According to DFT-r2SCAN, orthorhombic Pt₃PdMo₂ (No. 25) has an unscreened free-carrier plasma energy ħω_p of 5.59 eV, a minimum unscreened plasma energy over polarizations of 3.96 eV, an absorptance averaged over the solar spectrum in the opaque limit of 34 %, a VLT (10 nm film) of 10 %, a spectral width of the indefinite-permittivity range of 0.00 eV and an average interband dielectric loss factor ε″ over the 800–2500 nm band of 44. According to DFT-r2SCAN, orthorhombic HfRu₂Si (No. 63) has an unscreened free-carrier plasma energy ħω_p of 3.14 eV, a minimum unscreened plasma energy over polarizations of 2.91 eV, a lowest plasmon energy ħω_pl of 22.33 eV, an absorptance averaged over the solar spectrum in the opaque limit of 49 %, a VLT (10 nm film) of 18 % and a spectral width of the indefinite-permittivity range of 0.00 eV. At the DFT-r2SCAN level, hexagonal Sn₃Rh₉La₃Si₂ (No. 189) shows an unscreened free-carrier plasma energy ħω_p of 2.60 eV, a minimum unscreened plasma energy over polarizations of 1.62 eV, a lowest plasmon energy ħω_pl of 13.18 eV, an absorptance averaged over the solar spectrum in the opaque limit of 46 %, a VLT (10 nm film) of 25 % and a spectral width of the indefinite-permittivity range of 0.00 eV. At the DFT-r2SCAN level, orthorhombic EuLiGe₂ (No. 62) shows an unscreened free-carrier plasma energy ħω_p of 1.77 eV, a minimum unscreened plasma energy over polarizations of 1.39 eV, a lowest plasmon energy ħω_pl of 13.94 eV, an absorptance averaged over the solar spectrum in the opaque limit of 59 %, a VLT (10 nm film) of 35 % and a spectral width of the indefinite-permittivity range of 0.00 eV. According to DFT-r2SCAN, hexagonal NbInS₂ (No. 194) has an unscreened free-carrier plasma energy ħω_p of 2.38 eV, a minimum unscreened plasma energy over polarizations of 2.01 eV, a lowest plasmon energy ħω_pl of 19.18 eV, an absorptance averaged over the solar spectrum in the opaque limit of 57 %, a VLT (10 nm film) of 33 % and a spectral width of the indefinite-permittivity range of 0.00 eV. According to DFT-r2SCAN, orthorhombic Sc₃AsN (No. 63) has an unscreened free-carrier plasma energy ħω_p of 2.47 eV, a minimum unscreened plasma energy over polarizations of 1.96 eV, a lowest plasmon energy ħω_pl of 16.28 eV, an absorptance averaged over the solar spectrum in the opaque limit of 61 %, a VLT (10 nm film) of 51 % and a spectral width of the indefinite-permittivity range of 0.00 eV. At the DFT-r2SCAN level, SrPdZn2 (Cmcm) shows an unscreened free-carrier plasma energy ħω_p of 4.75 eV, a minimum unscreened plasma energy over polarizations of 3.42 eV, a lowest plasmon energy ħω_pl of 10.42 eV, a quasi-static Q_LSPR (−ε_1/ε_2) at 633 nm of 1.0, an absorptance averaged over the solar spectrum in the opaque limit of 32 % and a VLT (10 nm film) of 40 %. At the DFT-r2SCAN level, AlB2-type NbB2 (P6/mmm) shows an unscreened free-carrier plasma energy ħω_p of 8.66 eV, a minimum unscreened plasma energy over polarizations of 8.53 eV, a lowest plasmon energy ħω_pl of 23.51 eV, a quasi-static Q_LSPR (−ε_1/ε_2) at 633 nm of 0.66, an absorptance averaged over the solar spectrum in the opaque limit of 25 % and a VLT (10 nm film) of 23 %. According to DFT-r2SCAN, cubic CuRhScY (No. 216) has an unscreened free-carrier plasma energy ħω_p of 5.51 eV, a lowest plasmon energy ħω_pl of 12.18 eV, a quasi-static Q_LSPR (−ε_1/ε_2) at 633 nm of 0.12, an absorptance averaged over the solar spectrum in the opaque limit of 40 %, a VLT (10 nm film) of 41 % and an average interband dielectric loss factor ε″ over the 800–2500 nm band of 23. According to r²SCAN+rVV10, PdRh3Te8 (C2/m) has an unscreened free-carrier plasma energy ħω_p of 4.63 eV, a minimum unscreened plasma energy over polarizations of 3.78 eV, a lowest plasmon energy ħω_pl of 18.88 eV, a quasi-static Q_LSPR (−ε_1/ε_2) at 633 nm of 0.11, an absorptance averaged over the solar spectrum in the opaque limit of 39 % and a VLT (10 nm film) of 21 %. At the DFT-r2SCAN level, trigonal In₂Zr₈C₃N₃ (No. 164) shows an unscreened free-carrier plasma energy ħω_p of 2.63 eV, a minimum unscreened plasma energy over polarizations of 1.72 eV, a lowest plasmon energy ħω_pl of 14.87 eV, an absorptance averaged over the solar spectrum in the opaque limit of 44 %, a VLT (10 nm film) of 23 % and a spectral width of the indefinite-permittivity range of 0.00 eV. At the DFT-r2SCAN level, cubic Pd₄YSr (No. 216) shows an unscreened free-carrier plasma energy ħω_p of 3.86 eV, a lowest plasmon energy ħω_pl of 8.37 eV, a quasi-static Q_LSPR (−ε_1/ε_2) at 633 nm of 0.42, an absorptance averaged over the solar spectrum in the opaque limit of 41 %, a VLT (10 nm film) of 28 % and an average interband dielectric loss factor ε″ over the 800–2500 nm band of 33. At the DFT-r2SCAN level, Pd2Pt9In (P4/mmm) shows an unscreened free-carrier plasma energy ħω_p of 4.93 eV, a minimum unscreened plasma energy over polarizations of 3.82 eV, a quasi-static Q_LSPR (−ε_1/ε_2) at 633 nm of 0.99, an absorptance averaged over the solar spectrum in the opaque limit of 24 %, a VLT (10 nm film) of 20 % and a spectral width of the indefinite-permittivity range of 0.00 eV. According to DFT-r2SCAN, rhombohedral CuRh₃Y₂ (No. 166) has an unscreened free-carrier plasma energy ħω_p of 4.04 eV, a lowest plasmon energy ħω_pl of 9.98 eV, a quasi-static Q_LSPR (−ε_1/ε_2) at 633 nm of 0.10, an absorptance averaged over the solar spectrum in the opaque limit of 37 %, a VLT (10 nm film) of 19 % and a spectral width of the indefinite-permittivity range of 0.00 eV. At the DFT-r2SCAN level, orthorhombic PtCo₃ (No. 65) shows an unscreened free-carrier plasma energy ħω_p of 6.39 eV, a minimum unscreened plasma energy over polarizations of 5.98 eV, a lowest plasmon energy ħω_pl of 23.48 eV, a quasi-static Q_LSPR (−ε_1/ε_2) at 633 nm of 0.35, an absorptance averaged over the solar spectrum in the opaque limit of 30 % and a VLT (10 nm film) of 18 %. At the DFT-r2SCAN level, Y3TaPt12 (P4/mmm) shows an unscreened free-carrier plasma energy ħω_p of 3.49 eV, a lowest plasmon energy ħω_pl of 13.03 eV, an absorptance averaged over the solar spectrum in the opaque limit of 44 %, a VLT (10 nm film) of 11 %, a spectral width of the indefinite-permittivity range of 0.00 eV and an average interband dielectric loss factor ε″ over the 800–2500 nm band of 19.